Calculated properties

[DFT-r2SCAN] Ir7Zn5B3 (Pmma, no. 51): volume = 12.4 Å3/atom
[DFT-HSE06] Th2(CN2)N2 (P-3m1): volume = 16.3 Å3/atom
[DFT-HSE06] AgCuZnSiTe4 (I-4, no. 82), NSP calculation: volume = 28.5 Å3/atom
[r2SCAN0] Ba4ZrO6 (R-3c, no. 167): volume = 18.2 Å3/atom